SevenNet-0 (machine-learned potential) predicts that TiFe$_2$In [P4/mmm] (remark: doubtful: it relaxed to a cell whose proportions differ from the given one's by over 8%; without LO-TO splitting) has a highest phonon wavenumber at q = 0 (without LO–TO splitting) of 226 cm⁻¹.
MACE-MPA-0 (machine-learned potential) gives TaW5Cr [Fmm2] (remark: without LO-TO splitting) a highest phonon wavenumber at q = 0 (without LO–TO splitting) of 266 cm⁻¹.
GGA-PBEsol gives FePt2Ga [I4/mmm] (remark: without LO-TO splitting) a highest phonon wavenumber at q = 0 (without LO–TO splitting) of 227 cm⁻¹.
GGA-PBEsol predicts that YAg$_2$Al$_2$ [I4/mmm] (remark: without LO-TO splitting) has a highest phonon wavenumber at q = 0 (without LO–TO splitting) of 294 cm⁻¹.